First-principles data

## clean Rh(111) surface, surface Rh atom (bonded to 9 Rh, and to N and Zr of the adsorbate; 0.2 Å above the adsorbate-free surface's top heavy atom; one of 3 alike) beside intact adsorbed Zr(NMe2)4, 1.01 nm⁻² coverage
RPBE ΔSCF on r2SCAN+rVV10 geometries results
remark: its lab check passed, but had no case like this
Rh 3d5/2 binding energy (referenced to the Fermi level, calibrated to one measured line): 307.15 eV
Rh 3d5/2 binding energy shift relative to the substrate peak: -0.07 eV